Computed values

crystal	space group	system	expt.	theory	remark	result
ordered Sc₀.₈In₀.₂N(110) slab	No. 139	4.6 Å thick film	-	PBE	-	E_surf 1.0 J m-2
ordered CuAl₀.₅Ga₀.₅S₂	No. 164	neutral fluorine in an interstitial position (Fᵢ), 32-atom cell, chemical potentials of the pure elements	-	PBE	-	E_f -1.8 eV
LiMnPO4	I-4	(100) surface, 9.7 Å film	-	PBEsol	-	mean nearest-neighbor separation 1.658 Å; distance between the top and bottom atomic planes of the slab 9.053 Å; minimum nearest-neighbour distance 1.517 Å
PtPdNi₂Si₄	No. 6	-	-	PBE	doubtful: it includes the strain energy of another functional's geometry	enthalpy of formation -0.5 eV atom⁻¹
NbMnC	No. 30	nitrogen substitutional on carbon (N_C) (next to 2 Mn and 4 Nb), 1/8 substitution	-	HSE06	-	net spin magnetic moment per cell 21.46 μ_B; maximum local spin moment 3.118 μ_B
SnS₂ (tin disulfide)	No. 122	(110)-oriented surface, 7.8 Å thick film	SnS2 (P-3m1): ionisation energy = 6.44 eV (single crystal, 300 K, slight surface contamination, possible band bending, XPS)	WC	-	ionization potential (IP) 6.4 eV
Bi4SeTe5	P2/m	sheet, 1 layer	-	HSE06	-	electron affinity 4.3 eV
NbSiAs	-	slab model of the (100) surface, thickness ≈ 10 Å, Ge substituted for the outermost As	-	LDA	-	density of states N(E) averaged over approximately EF ± 0.2 eV 0.554 states/eV per atom
MoTeSe	No. 12	-	-	PET-MAD-S 1.6+D3(BJ) (machine-learned potential)	without LO-TO splitting	top zone-centre optical mode 318 1/cm
FeB-type LaSi	Pnma	(001) surface, 5.9 Å film	-	PBE+D3	-	density of states N(E) averaged over approximately EF ± 0.2 eV 0.819 states/eV per atom
Ge3As4	P31c	neutral As vacancy (site 3 of 4), 28-atom cell	-	PBEsol	-	mean radial shift ⟨Δr⟩ of the defect's first neighbours (negative if inward) -0.222 Å; maximum host-atom displacement 0.599 Å
AlBN₂	No. 156	germanium substitutional on aluminum (Ge_Al), 1/9 substitution	-	PBEsol	-	substitutional energy 4.8 eV
tetragonal hafnium oxide(100) slab	-	7.1 Å thick film	bulk HfO2 (phase not stated): smallest direct gap = 5.9 eV	HSE03	-	calculated minimum direct band gap 5.152 eV
FeSi-type chromium monosilicide(001) slab	-	6.8 Å thick film	CrSi (P213): work function = 3.47 eV (298 K)	r2SCAN	doubtful	E_vac − EF 4.4 eV
Ta₂O₅ (tantalum pentoxide)	No. 59	-	Ta2O5 (phase not stated): band gap = 4.2 eV (300 K)	HSE06	-	calculated maximum gap around the Fermi energy 3.549 eV; calculated HOMO-LUMO gap 3.549 eV
MgSiO₃ (magnesium metasilicate)	No. 12	neutral silicon vacancy defect (Vac_Si), cell size N_atoms = 30	-	PBEsol	-	mean radial shift ⟨Δr⟩ of the defect's first neighbours (negative if inward) 0.242 Å; maximum host-atom displacement 0.897 Å
ordered W₀.₅Mo₀.₅S₂	No. 164	bromine substitutional on sulfur (Br_S) (site 3 of 4), 1/32 substitution	-	PBE+D3(BJ)	-	substitutional energy 2.0 eV
TiCoPt₂Al₂	No. 38	tungsten substitutional on titanium (W_Ti), 1/6 substitution	-	r2SCAN	doubtful: it includes the strain energy of another functional's geometry	substitutional energy 2.3 eV
RhIr₃O₈	No. 65	neutral antisite rhodium on the iridium sublattice (Rh_Ir) (site 2 of 2), cell size N_atoms = 24	-	LDA	-	mean radial shift ⟨Δr⟩ of the defect's first neighbours (negative if inward) 0.007 Å; maximum host-atom displacement 0.011 Å
K₂Sb₂ZrS₆	No. 147	neutral antisite sulfur on the antimony sublattice (S_Sb), 33-atom cell, chemical potentials of the pure elements	-	r2SCAN	doubtful: it includes the strain energy of another functional's geometry	E_f 2.3 eV
PtPdS4	P2/m	sheet, 2 layers	-	PBE+D3(BJ)	-	ionization potential (IP) 5.4 eV
ScZnAlO4	R3m	In substituting for Zn, under -3% of biaxial strain in the (0001) plane (on the ordered crystal's own axes), 1 in 4	-	AM05	doubtful	net spin magnetic moment per cell 0.118 μ_B; maximum local spin moment 0.035 μ_B
Ga₃AsSb₂(100) slab	No. 119	4.2 Å thick film	-	PBE	-	electron affinity 4.0 eV
In2Al3P4As	R3m	(11-20) surface, 4.0 Å film	-	PBEsol	-	E_surf 0.7 J m-2